| formula | system | theory | remark | clamped-ion piezoelectric constant e33 [C/m2] | internal-strain contribution to the piezoelectric constant e33 [C/m2] | frozen-ion elastic constant C33 [GPa] |
|---|---|---|---|---|---|---|
| polar orthorhombic Hf0.5Zr0.5O2 (space group 29) with cation-site Pr at 18.8% and compensating O vacancies on 4.69% of the O sublattice | zero external stress, one Hf13Zr13Pr6O61 SQS supercell, one domain, index 1 for the long axis and 3 for the polar axis, pointing along P relative to fluorite | r2SCAN+rVV10 | the polar phase is strongly distorted | 0.34 | -0.40 | 409 |
| polar orthorhombic (Pca21) HfO2 with Ho on 6.25% of the cation sites and compensating vacancies on 1.56% of the O sites | stress-free, one quasi-random Hf30Ho2O63 cell, single domain, axis 1 the long one and 3 along the polarization as counted from fluorite | r2SCAN+rVV10 | - | 0.58 | -1.93 | 444 |